Within DFT-PBEsol, tetragonal AlGaAu2Y (space group P4/nmm) ((001) in-plane biaxial strain of -0.8%) (remark: doubtful) is found to have a strain energy of 0.868 meV per atom.
Within rev-vdW-DF2, Sn2PtTe6 (space group P-3m1) (-3.6% biaxial strain in the (10-10) plane, other dimensions held) (remark: doubtful) is found to have a strain energy of 31.54 meV per atom.
monoclinic CuAlPt2W2 (space group P2_1/m) ((001) in-plane biaxial strain of -2%) was studied in PET-OMAD-S (machine-learned potential), where its strain energy equals 12.20 meV per atom and its avg. in-plane stress (+ = tension) equals -7.216 GPa.
AuInGeSe2S2 (space group C2) (+1.6% uniaxial strain along [100], other dimensions held) was studied in PET-OMat-S (machine-learned potential), where its strain energy equals 1.689 meV per atom and its uniaxial stress (tension positive) equals 1.236 GPa.
monoclinic NbP2 (space group C2/m) ((010) in-plane biaxial strain of -2%) was studied in DFT-r2SCAN, where its strain energy equals 16.60 meV per atom and its avg. in-plane stress (+ = tension) equals -8.407 GPa.
tetragonal TaZr5Ge4 (space group P4/m) ((001) biaxial strain, ε_∥ = +2%, ε_⊥ = 0) was studied in GAM, where its strain energy equals 14.01 meV per atom and its avg. in-plane stress (+ = tension) equals 6.201 GPa.
CsRbK2Pt2Te4 (space group C2) (+1% biaxial strain in the (010) plane, other dimensions held) was studied in DFT-PBEsol, where its strain energy equals 1.520 meV per atom and its avg. in-plane stress (+ = tension) equals 0.705 GPa.
tetragonal Zn4RbAs3 (space group P4/mmm) ((001) biaxial strain, ε_∥ = +1%, ε_⊥ = 0) was studied in DFT-PBEsol, where its strain energy equals 1.172 meV per atom and its avg. in-plane stress (+ = tension) equals 1.012 GPa.
Cr2NiAu (space group P4/mmm) (+1.2% uniaxial strain along [110]) was studied in DFT-HSE06 (remark: doubtful), where its strain energy equals 0.450 meV per atom and its uniaxial stress (tension positive) equals 0.890 GPa.
tetragonal Ga2CuFe (space group P4/mmm) (+1.2% uniaxial strain parallel to [001]) was studied in SevenNet-0 (machine-learned potential), where its strain energy equals 0.254 meV per atom and its uniaxial stress (tension positive) equals 0.533 GPa.
trigonal Hg5MgTe6 (space group P3m1) (uniaxially strained by +1.5% along [11-20], zero transverse strain) was studied in SevenNet-l3i5 (machine-learned potential), where its strain energy equals 1.226 meV per atom and its uniaxial stress (tension positive) equals 0.706 GPa.
Within PET-OMat-S (machine-learned potential), orthorhombic InBiSb2Te6 (space group Imm2) (+2.4% [001]/[010] shear strain) is found to have a strain energy of -0.116 meV per atom and a shear stress σ_s of 0.004 GPa.
orthorhombic W3Ta2C2N3 (space group Amm2) ((010) in-plane biaxial strain of -4.5%) was studied in PET-MAD-S 1.6 (machine-learned potential), where its strain energy equals 101.4 meV per atom and its avg. in-plane stress (+ = tension) equals -37.27 GPa.
hexagonal Al2PtIrMg4 (space group P-6m2) ((0001) in-plane biaxial strain of +2%) was studied in DFT-PBEsol (remark: doubtful), where its strain energy equals 9.429 meV per atom.
Within MACE-MPA-0 (machine-learned potential), tetragonal Zn4AuPt3 (space group P4/mmm) (+0.5% uniaxial strain parallel to [100]) is found to have a strain energy of 0.156 meV per atom and a uniaxial stress (tension positive) of 0.667 GPa.
stannite ZnCu2GeTe4 (+2.25% [001]/[100] shear strain) was studied in DFT-r2SCAN, where its strain energy equals 1.545 meV per atom and its shear stress σ_s equals 0.802 GPa.